Simulation summary

## CuLi₃F₇ in Cm
DFT (r2SCAN) results
heat of formation: -2.30 eV/atom

## Al₃ZnTi₆ in P2₁/m
DFT (r2SCAN) results
heat of formation: -0.32 eV/atom